Simulation summary

Bi_Te in ordered Cd₀.₅Zn₀.₅Te [P4̄m2] (25% Bi) was studied in PW91 (remark: doubtful), where its total magnetization of the cell equals 0.118 Bohr magnetons and its maximum local spin moment equals 0.055 Bohr magnetons.
A (0001)-oriented surface of ReFe₃ [P6₃/mmc] (4.0 Å film) was studied in PBE, where its magnetization M equals 0.60 μ_B/atom.
Within PBE, a (010)-oriented surface of NbWSi₄ [Cmmm] (4.0 Å film) is found to have a calculated band gap of 0.00 eV.
Within PBE, PtHg4 [Im-3m] is found to have an electronic density of states near the Fermi level (within about 0.4 eV) of 0.204 states/eV per atom.
Within AM05, KLi₃PbO₄ [P1̄] is found to have a calculated band gap of 1.70 eV.
Within PBE, InAlO₃ [R3m] is found to have an E_f of -2.22 eV/atom.
A 2D form of ordered SnS₁.₅Se₀.₅ [Pmc2₁] (1 layer) was studied in PET-OMat-S+D3(BJ) (machine-learned potential), where its E_f equals -0.42 eV/atom.
Within HSE06, CsCdIBr₂ [P4/mmm] (remark: doubtful: it includes the strain energy of another functional's geometry) is found to have a mixing enthalpy with respect to Pm3̄m CsCdBr₃ and Pm3̄m CsCdI₃ of 8.568 meV atom⁻¹.